Calculated properties

Crystal & Space group & System & Method & Remark & Work function Φ [eV] \\
\hline
AlMo & - & film, in (100) orientation,, about 8 Å thick, with Pt for the outermost Al & LDA & - & 4.4 \\
AgSc$_{3}$Mg$_{4}$ (1 1 0) surface & P4/mmm, #123 & 4.9 Å film & r2SCAN & - & 3.7 \\
MoWTa$_{6}$ (1 0 0) surface & I4/mmm, #139 & 6.9 Å film & HSE06 & - & 4.9 \\
BiSn$_{6}$Ni (1 1 0) surface & C2/m, #12 & 10.3 Å film & PBEsol & - & 4.2 \\
Sn$_{4}$Au$_{2}$Pd (0 1 0) surface & C2/m, #12 & 4.2 Å film & HSE12s & - & 4.7 \\
Cd4SnSe5 & I4/mmm & (110) surface, 11.4 Å film & PBEsol & doubtful & 4.6 \\
RhPt & - & (10-11) film, about 9 Å thick ({533} on the underlying cubic axes), with Ag for the outermost Pt & mBEEF & - & 4.7 \\
AgAu$_{3}$Sc$_{2}$ (1 1 0) surface & P4mm, #99 & 9.9 Å film & r2SCAN & - & 4.2 \\
PdMg$_{2}$ (1 0 0) surface & I4/mcm, #140 & 9.5 Å film & LDA & - & 3.5 \\
Al$_{4}$RuSc$_{5}$ (1 1 0) surface & P4/mmm, #123 & 7.0 Å film & PBEsol & - & 4.0 \\
Ga$_{2}$Zr$_{2}$Hf (1 0 0) surface & P4/mbm, #127 & 10.8 Å film & HSE06 & - & 3.8 \\
Pd$_{2}$Ta & - & film, in (001) orientation,, about 12 Å thick, with Ag for the outermost Pd & HSE06 & - & 4.5 \\
Cu$_{4}$Ti$_{3}$Ge$_{2}$ (10$\bar{1}$0) surface & P$\bar{6}$2m, #189 & 10.6 Å film & HSE06 & - & 3.6 \\
AlLa$_{2}$Mg (1 1 0) surface & Fm$\bar{3}$m, #225 & 5.4 Å film & HSE12s & - & 3.0 \\
LaAgInGa & F-43m & (110) surface, 10.0 Å film & HSE06 & doubtful & 3.6 \\
InCo$_{2}$Hf$_{2}$ (1 0 0) surface & P4/mbm, #127 & 7.1 Å film & r2SCAN+rVV10 & - & 3.8 \\